First-principles data

bixbyite In2O3 (space group Ia-3), N on O's site next to Zn on In's site, charge -1, spin 1/2, on the In site with 6 O at a mean 2.19 Å, about C1 symmetry, nucleus: In with 1 N at 2.11 Å and 5 O at 2.20 to 2.23 Å, 2.11 Å from the atom with the most spin / HSE06 / quadrupolar coupling constant C_Q of ¹¹⁵In: -216 MHz / EFG asymmetry parameter η: 0.64 / net spin within the atom's Voronoi cell: -0.007 electrons / PAW-sphere s spin population of the atom: -0.008 electrons / l = 1 component of the spin population in the atom's PAW sphere: -0.007 electrons / atomic d spin population ρ_d (PAW sphere): 0.002 electrons